Simulation summary

AlMe3 adsorbed on bare NiSi(010), in the setting Pnma, whose b is the shortest axis (molecular adsorbate, areal density 0.89 nm⁻²) was studied in rev-vdW-DF2 (remark: not checked against measurements; may include a relaxation of the slab itself; the thin slab distorts; the surface is metastable, as it has a lower form; at best metastable, as a reacted form is lower in r2SCAN+rVV10), where its energy of adsorption from one-half of an isolated hexamethyldialuminum molecule equals -0.58 eV.
Within LC-ωPBE-D3(BJ)/SMD//B3LYP-D4, the aqueous cleavage of the Ge-N bond of Ge(OH)3-NHGeH3 (a cluster model of germanium oxynitride) by HF2⁻ (1 M etchant, 3 more waters treated explicitly, associative channel) (remark: this method missed its lab check) is found to have a ΔG of the product complex vs. separated reactants (25 °C) of -20.9 kJ mol⁻¹.
Within DFT (PBEsol), the band of the Si-H stretch of SiH bonded to three Si (3 modes per cell) at the reacting site after the step N-H* + HfCl4 → N-HfCl3* + HCl on NH$_{2}$/H-terminated Si(100)-(2×1) (one of each per dimer, all NH$_{2}$ on the same side of the dimer row) (A$_{cell}$ = 1.2 nm²) (remark: not checked against measurements; the product may have lower forms; rough, from few k-points) is found to have an infrared band strength per cell, summed over the two in-plane axes of 54 km/mol.
A Ga atom (in C4H10Ga; bonded to 2 C, and to 2 O of the surface) of reacted GaEt3 (split into C4H10Ga (on O) and C2H5 (on Mo)) on (110) surface of molybdenum with a 2×1 superstructure of oxygen in threefold hollows at half-monolayer coverage (adsorbed at a surface density of 0.89 × 10¹⁴ per cm²) was studied in r²SCAN ΔSCF on r²SCAN+rVV10 geometries (remark: not checked against measurements; other products may be lower), where its core-level Ga 2p3/2 binding-energy shift (relative to Ga bonded to 3 C in gaseous GaEt3, after adding the adsorbate-free surface's work function) equals -0.35 eV, its initial-state part of the Ga 2p3/2 shift (relative to Ga bonded to 3 C in gaseous GaEt3, after adding the adsorbate-free surface's work function) equals 1.39 eV and its final-state (screening) part of the Ga 2p3/2 shift (relative to Ga bonded to 3 C in gaseous GaEt3, after adding the adsorbate-free surface's work function) equals -1.74 eV.